formula  symmetry  functional  transverse sound velocity v$_{t}$ of the polycrystalline aggregate [km s⁻¹]  Θ$_{D}$ (elastic) [K]
ordered Cu$_{3}$Se$_{0.5}$S$_{1.5}$  R3  MACE-MPA-0 (machine-learned potential)  1.899  251.4